First-principles data

crystal	system	theory	remark	¹⁷O C_Q [MHz]
a-InGaZnO₄	O atom (bonded to 2 Ga and 1 Zn; 2.71 Å from the defect) at interstitial H (charge -1; as H on metal; nearest metals Ga at 1.9 Å, In at 1.9 Å, Ga at 3.2 Å, Ga at 3.2 Å and Ga at 3.4 Å)	HSE06 on r2SCAN geometries	such values missed their lab check; a learned potential made the glass; usually not the lowest form at this charge; includes a lasting rearrangement of the glass	5.25
amorphous In-Zn mixed oxide with a molar In-to-Zn ratio of 1:1	O atom (bonded to 3 In and 1 Zn at 2.00 to 2.39 Å), quenched structure 1, no defects	LAK on r2SCAN geometries	such values missed their lab check; a learned potential made the glass	2.21